Q: What does r²SCAN give for the cobalt aluminum silicide CoAlSi (space group P2₁/m)?
A: The reflectance (450 nm) is 39 %, the reflectance (550 nm) is 41 %, the reflectance (633 nm) is 42 % and the reflectance (650 nm) is 42 %.